Computed values

When an H atom (neighbours In at 1.82 Å (which has 4 O), In at 2.29 Å (4 O); nearest O at 2.79 and 2.90 Å) at an O vacancy holding one H (charge +1; as H on metal; the missing O was bonded to 3 In; nearest metals In at 2.1 Å, In at 2.2 Å, In at 2.9 Å, In at 3.5 Å and Zn at 3.6 Å) in amorphous In-Zn oxide (In:Zn = 1:5) is calculated with r²SCAN (remark: such values missed their lab check, which had only other elements; a learned potential made the glass), the nuclear quadrupole coupling constant C_Q of ²H is 0.050 MHz and the quadrupole asymmetry parameter η is 0.17.

We ran HSE06 on r²SCAN geometries on an H atom (neighbours In at 1.84 Å (which has 5 O), In at 2.17 Å (4 O); nearest O at 2.44 and 2.71 Å) at an O vacancy holding one H (charge +1; as H on metal; the missing O was bonded to 4 In; nearest metals In at 2.1 Å, In at 2.2 Å, In at 2.6 Å, In at 3.0 Å and In at 3.5 Å) in amorphous In-Zn oxide (In:Zn = 2:1) (remark: such values missed their lab check, which had only other elements; a learned potential made the glass) and found that its nuclear quadrupole coupling constant C_Q of ²H is 0.049 MHz and its quadrupole asymmetry parameter η is 0.16.

When an H atom (neighbours In at 1.78 Å (which has 4 O), In at 2.29 Å (5 O); nearest O at 2.52 and 2.97 Å) at an O vacancy holding one H (charge +1; as H on metal; the missing O was bonded to 2 In and 1 Ga; nearest metals In at 2.0 Å, In at 2.4 Å, Ga at 2.4 Å, Ga at 3.2 Å and Zn at 3.5 Å) in amorphous In-Ga-Zn-O (In:Ga:Zn = 3:1:2) is calculated with LAK on r²SCAN geometries (remark: such values missed their lab check, which had only other elements; a learned potential made the glass), the nuclear quadrupole coupling constant C_Q of ²H is 0.063 MHz and the quadrupole asymmetry parameter η is 0.08.

When an H atom (neighbours Ga at 1.74 Å (which has 3 O), In at 1.90 Å (5 O); nearest O at 2.46 and 2.52 Å) at an O vacancy holding one H (charge +1; as H on metal; the missing O was bonded to 1 In and 2 Ga; nearest metals Ga at 1.9 Å, In at 2.0 Å, Ga at 2.9 Å, In at 3.1 Å and Zn at 3.3 Å) in amorphous In-Ga-Zn-O (In:Ga:Zn = 1:2:1) is calculated with HSE06 on r²SCAN geometries (remark: such values missed their lab check, which had only other elements; a learned potential made the glass; includes a lasting rearrangement of the glass), the nuclear quadrupole coupling constant C_Q of ²H is 0.078 MHz and the quadrupole asymmetry parameter η is 0.04.

We ran LAK on r²SCAN geometries on an H atom (neighbours Ga at 1.77 Å (which has 3 O), In at 2.06 Å (5 O), In at 2.07 Å (5 O); nearest O at 2.44 and 2.69 Å; H at 2.27 Å) at an O vacancy holding two H (charge 0; as two H on metals; the missing O was bonded to 3 In and 1 Ga; nearest metals Ga at 1.7 Å, In at 2.1 Å, In at 2.3 Å, In at 2.6 Å and Zn at 3.4 Å) in InGaZnO4 in the amorphous phase (remark: such values missed their lab check, which had only other elements; a learned potential made the glass; the sign means little, as η is near 1) and found that its nuclear quadrupole coupling constant C_Q of ²H is 0.037 MHz and its quadrupole asymmetry parameter η is 0.92.

We ran LAK on r²SCAN geometries on an H atom (neighbours Ga at 1.57 Å (which has 3 O), Zn at 2.13 Å (3 O); nearest O at 2.52 and 2.53 Å) at an O vacancy holding one H (charge -1; as H on metal; the missing O was bonded to 1 In, 1 Ga and 1 Zn; nearest metals Zn at 1.8 Å, In at 1.8 Å, In at 2.8 Å, In at 2.9 Å and Ga at 3.1 Å) in amorphous In-Ga-Zn oxide (In:Ga:Zn = 4:2:3) (remark: such values missed their lab check, which had only other elements; a learned potential made the glass; metals trap two of the electrons, and in HSE06 such forms are almost never as stable as charge +1) and found that its nuclear quadrupole coupling constant C_Q of ²H is 0.076 MHz and its quadrupole asymmetry parameter η is 0.11.

We ran r²SCAN on an H atom (neighbours Ga at 1.68 Å (which has 3 O), Ga at 1.74 Å (3 O); nearest O at 2.75 and 2.79 Å) at an O vacancy holding two H (charge +2; as one H on metal and a hydroxyl; the missing O was bonded to 2 Ga and 1 Zn; nearest metals Ga at 1.9 Å, Ga at 2.0 Å, Zn at 2.9 Å, Ga at 3.3 Å and Ga at 3.3 Å) in amorphous In-Ga-Zn oxide (In:Ga:Zn = 1:3:2) (remark: such values missed their lab check, which had only other elements; a learned potential made the glass) and found that its nuclear quadrupole coupling constant C_Q of ²H is 0.059 MHz and its quadrupole asymmetry parameter η is 0.61.

We ran HSE06 on r²SCAN geometries on an H atom (neighbours Ga at 1.58 Å (which has 3 O), In at 2.20 Å (5 O); nearest O at 2.50 and 2.71 Å) at an O vacancy holding two H (charge +2; as one H on metal and a hydroxyl; the missing O was bonded to 1 In and 2 Ga; nearest metals Ga at 1.7 Å, Ga at 2.2 Å, In at 2.4 Å, In at 3.2 Å and Ga at 3.4 Å) in amorphous In-Ga oxide (In:Ga = 3:1) (remark: such values missed their lab check, which had only other elements; a learned potential made the glass; includes a lasting rearrangement of the glass) and found that its nuclear quadrupole coupling constant C_Q of ²H is 0.070 MHz and its quadrupole asymmetry parameter η is 0.11.